intermetallic ScAuAg [No. 107] by DFT-PBEsol -> density of states within about 0.2 eV of the Fermi level 0.367 states/eV per atom, mean Fermi velocity 5.447 10⁵ m/s, shear modulus (Hill average) 47.42 GPa, Young's modulus (Hill average) 125.8 GPa, elastic constant C11 146.6 GPa, elastic constant C12 119.0 GPa
Ti2ZnN MAX phase, -1% isotropic strain within the (0001) plane by DFT-HSE06 -> density of states within about 0.2 eV of the Fermi level 0.353 states/eV per atom, energy relative to the unstrained cell 3.347 meV/atom, mean in-plane stress, positive in tension -4.144 GPa
intermetallic CaMg6Y [No. 123] by DFT (LDA) -> density of states within about 0.2 eV of the Fermi level 0.789 states/eV per atom
Mg2Y3Al [P-3m1], on the lattice of Mg2Y3In by r2SCAN+SOC -> density of states within about 0.2 eV of the Fermi level 0.873 states/eV per atom
intermetallic YAlGa [No. 187], fixed YAlSi cell by r2SCAN+D3(BJ)-ATM -> density of states within about 0.2 eV of the Fermi level 0.437 states/eV per atom, mean Fermi velocity 5.898 10⁵ m/s, Drude plasma energy (mean over directions) 4.696 eV, Drude plasma energy (in the basal plane) 5.019 eV, Drude plasma energy (along c) 3.972 eV, resistivity times mean free path, ρλ (mean over directions) 15.38 10⁻¹⁶ Ω m²
intermetallic CuIr3 [No. 65], uniaxial [100] strain of -1.2% by TASK -> density of states within about 0.2 eV of the Fermi level 1.315 states/eV per atom, mean Fermi velocity 3.747 10⁵ m/s
AgCuZn2 [P4/mmm] by SCAN -> density of states within about 0.2 eV of the Fermi level 0.234 states/eV per atom, mean Fermi velocity 12.54 10⁵ m/s
intermetallic VFe4Pd [No. 216] by OFR2 (remark: doubtful) -> density of states within about 0.2 eV of the Fermi level 0.891 states/eV per atom, spin polarisation near the Fermi level -13.53 %, largest spin moment on one atom 1.969 μB
Zr3Ta3SiAs2 [P-62m] by DFT (LDA) -> density of states within about 0.2 eV of the Fermi level 1.123 states/eV per atom
intermetallic Ca2Rh [No. 225] by WC -> density of states within about 0.2 eV of the Fermi level 0.788 states/eV per atom, mean Fermi velocity 3.910 10⁵ m/s
intermetallic IrCu [No. 99] by HSE12 -> density of states within about 0.2 eV of the Fermi level 0.537 states/eV per atom
intermetallic VCo5 [No. 65] by DFT-PBEsol (remark: doubtful) -> density of states within about 0.2 eV of the Fermi level 1.209 states/eV per atom, spin polarisation near the Fermi level -36.14 %, shear modulus (Hill average) 125.7 GPa, Young's modulus (Hill average) 320.1 GPa, largest spin moment on one atom 1.211 μB, Poisson's ratio (Hill average) 0.273